{"formula": "TaTi2W3", "sg": "Amm2", "xc": "HSE", "formation energy [eV per atom]": 0.01}
{"formula": "LiSeSbS", "sg": "Pm", "xc": "r²SCAN", "formation energy [eV per atom]": -0.74}
{"formula": "Al2Tl2TeSe3", "sg": "P3m1", "xc": "MACE-MPA-0 (machine-learned potential)", "formation energy [eV per atom]": -0.59}
{"formula": "YBi2O4Br", "sg": "P4/mmm", "xc": "r²SCAN", "formation energy [eV per atom]": -2.20}
{"formula": "Mg4IrPtSi2", "sg": "P-6m2", "xc": "SCAN+rVV10", "formation energy [eV per atom]": -0.74}
{"formula": "SnCd2Zn3Te6", "sg": "P3m1", "xc": "GGA-PBEsol", "formation energy [eV per atom]": -0.29}
{"formula": "CuInGe", "sg": "F-43m", "xc": "optB88-vdW", "formation energy [eV per atom]": 0.27}
{"formula": "CdMg3O4", "sg": "R-3m", "xc": "GGA-PBEsol", "formation energy [eV per atom]": -2.31}
{"formula": "Tl2BiOF5", "sg": "I4mm", "xc": "SevenNet-0 (machine-learned potential)", "formation energy [eV per atom]": -1.67}
{"formula": "Hg2Zn3STe4", "sg": "R3m", "xc": "PET-OMAD-S+D3(BJ) (machine-learned potential)", "formation energy [eV per atom]": -0.23}
{"formula": "Sc2SnO5", "sg": "Cmc21", "xc": "MACE-MPA-0 (machine-learned potential)", "formation energy [eV per atom]": -2.85}
{"formula": "YMgRh2Ge2", "sg": "P-3m1", "xc": "HSE", "formation energy [eV per atom]": -0.94}
{"formula": "CrCo2", "sg": "P63/mmc", "xc": "vdW-DF2", "formation energy [eV per atom]": 0.17}
{"formula": "Hf3ZrAu4Al4", "sg": "Imm2", "xc": "r²SCAN+D3(BJ)", "formation energy [eV per atom]": -0.62}
{"formula": "CaMgSe2", "sg": "Cmcm", "xc": "revTPSS", "formation energy [eV per atom]": -1.67}
{"formula": "Mg3IrAu2", "sg": "P4/mmm", "xc": "MACE-MPA-0 (machine-learned potential)", "formation energy [eV per atom]": -0.51}
{"formula": "Ti3PtSe8", "sg": "P-3m1", "xc": "HSE06+D3(BJ)", "formation energy [eV per atom]": -1.06}
{"formula": "Ag2AlGaS4", "sg": "I-4", "xc": "r²SCAN", "formation energy [eV per atom]": -0.79}
{"formula": "Ba3Sc4O9", "sg": "R-3m", "xc": "SevenNet-l3i5 (machine-learned potential)", "formation energy [eV per atom]": -3.22}
{"formula": "K2CaSnGeS4", "sg": "Cm", "xc": "GGA-PBEsol", "formation energy [eV per atom]": -1.10}
{"formula": "ScZr2MgN", "sg": "P4/mmm", "xc": "PET-OMat-S (machine-learned potential)", "formation energy [eV per atom]": -0.79}
{"formula": "GeAl2O4", "sg": "Ama2", "xc": "r²SCAN", "formation energy [eV per atom]": -2.62}
{"formula": "CsAg5Bi2", "sg": "P3m1", "xc": "PET-MAD-S 1.6 (machine-learned potential)", "formation energy [eV per atom]": 0.02}
{"formula": "Ba6Bi3IBr2", "sg": "C2/m", "xc": "HSE", "formation energy [eV per atom]": -1.62}